Calculated properties

* low-density amorphous structure of InGaZnO4 at 5.53 grams per cubic centimetre, O atom (bonded to 1 Ga and 2 Zn; 3.39 Å from the defect) at interstitial H (charge -1; as H on metal; nearest metals Ga at 1.5 Å, Ga at 2.5 Å, Zn at 2.8 Å, Ga at 3.3 Å and Ga at 3.4 Å): r2SCAN meta-GGA (remark: not checked against measurements; a learned potential made the glass; usually not the lowest form at this charge; includes a lasting rearrangement of the glass; without the cell's charged background, about 0.2 eV higher per unit of positive charge; with the core hole its sign may differ) initial-state O 1s binding energy relative to the average for oxygen in the defect-free film -0.25 eV, initial-state contribution to the O 1s binding energy shift, referenced to the same atom with no defect present -0.06 eV